{"compound": "orthorhombic B₅PAs₂Sb₂", "space_group": "Imm2", "method": "r2SCAN", "a-axis length [Å]": 3.474, "b-axis lattice constant [Å]": 3.476, "c [Å]": 24.73, "theoretical density [g/cm³]": 5.321, "mean nearest-neighbour distance [Å]": 2.102, "minimum interatomic distance [Å]": 2.038}
{"compound": "tetragonal Zr₃In₂Al intermetallic", "space_group": "P4/mmm", "method": "PBEsol", "c33 [GPa]": 151.4, "c44 [GPa]": 87.36, "Poisson's ratio ν_H in the Hill approximation": 0.291, "polycrystalline longitudinal sound velocity [km/s]": 4.937, "polycrystalline transverse sound velocity [km/s]": 2.681, "Debye temperature Θ_D from the average sound velocity [K]": 325.7}
{"compound": "hexagonal AgCuGa intermetallic", "space_group": "P-6m2", "system": "substitutional In impurity at the Ga site, 1/12 substitution", "method": "HSE06", "remark": "doubtful: it includes the strain energy of another functional's geometry", "energy of substitution [eV]": 0.21}
{"compound": "MoPd7", "space_group": "Fmmm", "system": "Zn substituting for Pd (next to 2 Mo and 10 Pd), 1 in 28", "method": "PBEsol", "remark": "doubtful: it relaxed to a cell whose proportions differ from the given one's by over 8%", "energy of substitution [eV]": -0.51}